Q: What does PBEsol give for neutral Hg_i in HgZnSeTe (P3m1) (36-atom host supercell, chemical potentials taken from the elemental phases)?
A: The E_f is 1.4 eV.

Task: estimate the r2SCAN result for GeBiSbTe4 (R3m) (remark: doubtful: it includes the strain energy of another functional's geometry).
Answer: formation energy -0.1 eV atom⁻¹

Q: What does PBE give for Zn_Al in Zr10Al3Sb3 (P-62m) (1 in every 6 substituted)?
A: The substitution energy is 0.6 eV.

Task: estimate the MEAM (force field) result for the (111) surface of L12 FePd3 (Pm-3m) (slab thickness = 6.7 Å).
Answer: surface energy σ 1.8 J m⁻²

Q: What does revPBE give for the (010) surface of Pt2Mo-type VNi2 (slab thickness = 8.8 Å)?
A: The D(E) averaged from about 0.2 eV below to about 0.2 eV above EF is 1.253 states/eV per atom.

Task: estimate the SCAN result for Nb3In (Pm-3n).
Answer: D(E) averaged from about 0.4 eV below to about 0.4 eV above EF 1.234 states/eV per atom

Task: estimate the PBE result for P substituting for O (site 2 of 10) in MgGe2O5 (Pc) (1 in 20).
Answer: net spin magnetic moment per cell 1 Bohr magnetons and highest spin magnetic moment among all atomic sites 0.337 Bohr magnetons

Task: estimate the PBEsol result for neutral N_i in Y3ScIn2N6 (Pmmm) (supercell of 24 atoms).
Answer: computed energy separation between the highest filled and lowest empty states 0.000 eV

Task: estimate the B3LYP result for N_O (site 3 of 4) in ordered Zr0.25Ti0.75O2 (P2) (1 in every 16 substituted).
Answer: computed energy separation between the highest filled and lowest empty states 2.603 eV, net spin magnetic moment per cell 1 Bohr magnetons and highest spin magnetic moment among all atomic sites 0.619 Bohr magnetons

Task: estimate the PET-OMat-S (machine-learned potential) result for PtNiGe2 (Pmc21).
Answer: volume per atom 15 Å3/atom

Q: What does GFN1-xTB (tight binding) give for Co3PtSi4 (R3)?
A: The volume per atom is 13 Å3/atom.

Q: What does PBEsol give for ordered Mg0.5Zn0.5O (P-4m2)?
A: The volume per atom is 12 Å3/atom.

Q: What does r2SCAN give for Fe2PtNi (Cmmm)?
A: The unit-cell parameter a is 5.199 Å, the b is 7.337 Å and the c-axis lattice parameter is 2.663 Å.

Task: estimate the r2SCANh result for monoclinic InGaO3.
Answer: computed Eg (direct) 3.254 eV
As measured, InGaO3 (C2/m) has a band gap of 3.3 eV (β-Ga2O3 type, approximate).

Task: estimate the HSE06@PBE result for the (10-10) surface of wurtzite magnesium telluride (slab thickness = 4.0 Å).
Answer: VBM depth below vacuum 6.3 eV

Task: estimate the PBEsol result for a neutral Sn vacancy (site 2 of 2) in Sn3GeO8 (Cmmm) (24-atom cell, from the pure elements).
Answer: E_f 11.7 eV

Task: estimate the PET-MAD-S 1.6 (machine-learned potential) result for the (001) surface of MnP-type rhodium monogermanide (slab thickness = 13.0 Å).
Answer: surface energy σ 1.6 J m⁻²

Task: estimate the LDA result for the (100) surface of epsilon-Cu3Sn (Pmmn) (8.5 Å film).
Answer: D(E) averaged from about 0.2 eV below to about 0.2 eV above EF 0.263 states/eV per atom

Q: What does PBE give for a thin film exposing the (10-10) face of AuCuSn2 (roughly 8 Å in thickness, outermost Sn sites occupied by Sb)?
A: The D(E) averaged from about 0.2 eV below to about 0.2 eV above EF is 0.395 states/eV per atom.

Q: What does PBE give for neutral v_Pd in vacancy-ordered double perovskite Cs2PdI6 (supercell of 36 atoms) (remark: doubtful)?
A: The net spin magnetic moment per cell is 0.000 Bohr magnetons.

Q: What does PBE0 give for Pb_Al in ordered Al0.5In1.5S3 (R3) (1 in every 4 substituted) (remark: doubtful)?
A: The computed largest energy gap near the Fermi level is 0.722 eV.

Task: estimate the PBEsol result for the (001) surface of galena (lead monosulfide) (slab thickness = 17.5 Å).
Answer: VBM depth below vacuum 4.3 eV
Experimentally, PbS (Fm-3m) has an ionisation energy of 5 eV (photoemission threshold).

Task: estimate the HSE06 result for a (11-20) film of KCaCO3F (about 8 Å thick, with Se for the outermost O).
Answer: computed Eg (direct) 3.735 eV

Task: estimate the r2SCAN+rVV10 result for the (100) surface of KLaTiO4 (P4/nmm) (slab thickness = 9.5 Å).
Answer: electron affinity χ 1.7 eV